Computed values

PBEsol run on Cu1 Pd1 Rh1 Zr1 (Pmmm, #47) finished: DOS near E_F (about ±0.2 eV) = 0.206 states/eV per atom, mean magnitude of the group velocity on the Fermi surface = 3.994 10⁵ m/s, VRH shear modulus G = 88.18 GPa, Young's modulus (Voigt–Reuss–Hill average) = 229.7 GPa, Poisson's ratio ν_H in the Hill approximation = 0.303, longitudinal sound velocity v_l (polycrystalline) = 5.515 km s⁻¹